Simulation summary

When interstitial O near the interface of amorphous Al2O3 on amorphous InGaZn4O7 (4.4 Å into the amorphous Al2O3 from interface 1, bonded to 3 Al at charge +2, bonded to 4 Al at charge -2) is calculated with TASK (remark: one site in one model; shallow levels aren't counted; the defect moves or rebonds away from this site), the stable charge with the Fermi level at the VBM of amorphous InGaZn4O7 is 0.00 e and the stable charge with the Fermi level at the CBM of amorphous InGaZn4O7 is -2 e.